Simulation summary

[r2SCAN] ruthenium monosilicide (space group Pm-3m, cubic), strained along the (100) plane normal, no lateral cell relaxation (remark: run without spin, though a magnetic state lies lower at the highest stress; past the first instability in r2SCAN): lowest phonon frequency at 12% tensile strain (small-supercell wavevectors, translational modes excluded, negative if imaginary) = -2.65 THz, lowest phonon frequency at 21% tensile strain (small-supercell wavevectors, translational modes excluded, negative if imaginary) = -5.42 THz, lowest phonon frequency at 33% tensile strain (small-supercell wavevectors, translational modes excluded, negative if imaginary) = -6.26 THz